Calculated properties

[DFT (r2SCAN)] rock-salt silver(I) chloride(001), 16.3 Å film: surface energy σ = 0.23 J m⁻²